crystal & case & theory & Si-Si WBO (bond to leaving group) & intrinsic atomic orbital (IAO) charge on the Si center [e] & leaving-silicon IAO charge [e] & Wiberg bond order of the Si–O bond being formed \\
\hline
first TS of aqueous H2O2-mediated Si-Si bond oxidation in the silicon model cluster SiF3-SiH2SiH3 & 3 further explicit waters, etchant at 1 mol/L, multistep oxidation; at this point: Si-O forms & ωB97M-V/SMD//B3LYP-D4 & 0.91 & 1.65 & 0.14 & 0.23 \\
third transition state in the aqueous oxidation of the Si-Si bond of SiH(OH)2-SiH3 (a cluster model of silicon) by peracetic acid with HF & 3 further explicit waters, etchant at 1 mol/L, its parts already together, multistep oxidation; at this point: 2 Si-O bonds form, Si-Si breaks and O-O breaks & ωB97M-V/SMD//B3LYP-D4 & 0.70 & 1.31 & 0.36 & 0.05 \\
TS1 along the solution-phase (water) Si-Si bond-cleavage path of SiH(SiH3)2-SiH3, a Si cluster model, by the OH⁻ ion & 1 further explicit water, etchant at 1 mol/L, associative path; at this point: Si-O forms & ωB97M-V/SMD//B3LYP-D4 & 0.98 & 0.14 & 0.40 & 0.17 \\
first transition state in the aqueous oxidation of the Si-Si bond of Si(SiH3)2F-SiH3 (a cluster model of silicon) by H2O2 with NH3 & 3 further explicit waters, etchant at 1 mol/L, its parts already together, multistep oxidation; at this point: Si-O forms and H transfer & ωB97M-V/SMD//B3LYP-D4 & 0.97 & 0.54 & 0.40 & 0.16 \\